DFT results

Q: What does DFT-LDA give for Y-doped t-Hf0.5Zr0.5O2 (P42/nmc) with 6.25% cation substitution, 1.56% charge-compensating and 1.56% uncompensated O vacancies per O site (stress-free, one quasi-random Hf15Zr15Y2O62 cell) (remark: not checked against measurements)?
A: The direction-averaged optical permittivity is 5.57.

Task: estimate the r²SCAN+rVV10//PBE0-D3(BJ) result for the gas-phase reaction Pt(CH2CHCH2)2 → Pt(CH2CHCH2) + CH2CHCH2 (remark: not checked against measurements).
Answer: enthalpy change for the reaction at 298 K 376.0 kJ mol⁻¹

Task: estimate the DFT (PBEsol) result for substitutional Ar on the Al site at the 1/2⟨110⟩ edge dislocation in cubic Al (aluminum) in Fm-3m, #225 (Burgers vector 1/2⟨110⟩, line along ⟨112⟩, glide plane (111), one defect per 9.8 Å of line) (remark: the same calculation in r2SCAN missed its lab check).
Answer: segregation energy to the dislocation, sign chosen so that positive means attraction 1.08 eV

Task: estimate the r²SCAN+rVV10 result for the reaction SiH2Cl* → SiH2* + Cl* (decomposition of an adsorbed fragment; the group's Cl moves to a surface Si atom that is three or more bonds from its site, and its Si atom bonds to a surface Si atom that is bonded to its site) at two neighbouring rebonded atoms at a step's foot (Si-SiH2Cl and Si-Cl) on otherwise bare Si(001)-2×1 surface with rebonded SB-type steps (4.73 nm² cell) (remark: this method missed its lab check on barriers; a bare dimer is flat rather than buckled in some state; its electronic state is in doubt; the steps were kept buckled, though a level form with spins is lower in some methods).
Answer: activation energy Ea 0.90 eV and reverse barrier height Eb,rev 1.49 eV

Task: estimate the r2SCAN meta-GGA result for N on O's site next to interstitial Na in α-quartz SiO2 in P3221 (charge 0) (remark: such values missed their lab check; the frozen core may make Si's shifts 10 to 20% too large).
Answer: initial-state shift in Si 2p core-electron binding energy (ΔCEBE) from its perfect-crystal value, for a single atom 2.0 Å from the defect center -1.03 eV, initial-state shift in Si 2p core-electron binding energy (ΔCEBE) from its perfect-crystal value, for a single atom 2.3 Å from the defect center -1.17 eV, initial-state shift in Si 2p core-electron binding energy (ΔCEBE) from its perfect-crystal value, for a single atom 3.2 Å from the defect center 0.07 eV and initial-state shift in Si 2p core-electron binding energy (ΔCEBE) from its perfect-crystal value, for a single atom 3.5 Å from the defect center 0.35 eV

Q: What does LC-ωPBE-D3(BJ)/SMD//B3LYP-D4 with no outer waters and a literature proton hydration energy give for the aqueous-phase conversion of [Ga(C6H4O2)(H2O)4]⁺ to [Ga(C6H4O2)(OH)(H2O)3] with release of H⁺ (ligand, in any protonation state: catecholate) (remark: the same calculation in ωB97M-V/SMD missed its lab check; the method's mean absolute error on like measurements is 4.1 log units)?
A: The negative base-10 logarithm of the acid dissociation constant at 25 °C is 3.0.

Task: estimate the DD-RSH-CAM result for gallium on the germanium site in cristobalite-like germanium diselenide in I-42d, #122 (remark: this method missed its lab check).
Answer: (-1/+1) CTL above the VBM 0.53 eV and (-1/+1) CTL below the CBM 2.34 eV

Task: estimate the scalar-relativistic MP2 result for an isolated neutral S–Ge atom pair (lowest electronic state found, head-on collision, by centre-of-mass energy) (remark: not checked against measurements).
Answer: minimum internuclear distance at a collision energy of 1 eV 1.533 Å, minimum internuclear distance at a collision energy of 3 eV 1.488 Å, minimum internuclear distance at a collision energy of 10 eV 1.378 Å, minimum internuclear distance at a collision energy of 30 eV 1.203 Å, minimum internuclear distance at a collision energy of 100 eV 0.942 Å and minimum internuclear distance at a collision energy of 300 eV 0.710 Å

Task: estimate the transition-state theory on rev-vdW-DF2//r²SCAN+rVV10 result for the reaction SiH4(g) + Cl* → H* + SiH3Cl(g) (exchange with a surface group; the two bonds swap partners) at a surface Sn atom next to Ge on Cl-covered Ge(001)-2×1 (2.56 nm² cell) (remark: not checked against measurements).
Answer: log10 r (r in s⁻¹ per free site), from the gas phase at 1 Torr and 300 °C -6.8, log10 r (r in s⁻¹ per free site), from the gas phase at 1 Torr and 400 °C -5.4 and log10 r (r in s⁻¹ per free site), from the gas phase at 1 Torr and 500 °C -4.3

Task: estimate the r²SCAN+rVV10//rev-vdW-DF2 result for *SiN(CH3)2 → *N(CH3)2 + *Si over W(110) (remark: not checked against measurements).
Answer: ΔrE for separately adsorbed species -0.37 eV

Task: estimate the PBE0-D3(BJ)/SMD//B3LYP-D4 result for the aqueous-phase reaction of HF2⁻ with Si(SiH3)2(OH)-SiH3 (Si cluster model) that breaks the Si-Si bond (4 further explicit waters, etchant at 1 mol/L, associative path) (remark: this method missed its lab check; no saddle was found, so a constrained structure stands in for it).
Answer: free energy of the second transition state (Si–Si bond breaking) with respect to the isolated reactants at 25 °C 76.5 kJ mol⁻¹

Q: What does r²SCAN+rVV10//rev-vdW-DF2 give for Co(CO)(NO)_ads → Co(NO)_ads + CO_ads on the Co/Si-terminated (100) face of CoSi (areal density of preadsorbed Si = 15.4 nm⁻²) (1.17 nm² cell) (remark: this method puts whole depositions too far uphill; the surface itself rearranges; the layer rearranges into a higher form than its reference, and a lower one may exist; the slab's lower magnetic state isn't used)?
A: The ΔrE for separately adsorbed species is 0.10 eV.